Simulation summary

Formula	Symmetry	System	Method	Remark	Result
monoclinic HfO2	P21/c	Tc on Hf's site, net spin 1 μB at charge -2 and 0 μB at charge -3	HISS	one charge is never the lowest (negative U); a lower electronic state was found; one vibration describes it poorly; such values missed their lab check	HR factor, q = -2, starting at the q = -3 geometry 65; effective vibrational quantum ħΩ at charge -2 along the generalized coordinate Q between charge states -2 and -3 23 meV; HR factor, q = -3, starting at the q = -2 geometry 48; effective vibrational quantum ħΩ at charge -3 along the generalized coordinate Q between charge states -2 and -3 23 meV
quartz (silicon dioxide)	P3₂21, trigonal	P_O, N↑ − N↓ equivalent to 1 μB at q = +4 and 0 μB at q = +3, higher-lying local minimum at q = +4	DFT-r2SCAN	it has rearranged away from the named sites; one charge is never the lowest (negative U); an unsure charge correction; one vibration describes it poorly; one charge would lose its carrier to a band; from an extrapolated curve; such values missed their lab check	HR factor, q = +4, starting at the q = +3 geometry 41